Simulation summary

bromoform (CHBr3) (P63), at 8 GPa; mBEEF; calculated minimum direct energy gap 3.999 eV